Simulation summary

r²SCAN on HSE06 geometries gives Os on Zr's site in monoclinic ZrO2 [P21/c] (charge -1, spin 1/2, about C1 symmetry, nucleus: Zr with 7 O at 2.06 to 2.26 Å, 3.19 Å from the atom with the most spin) (remark: not checked against measurements) an e²qQ/h (⁹¹Zr) of -19.8 MHz.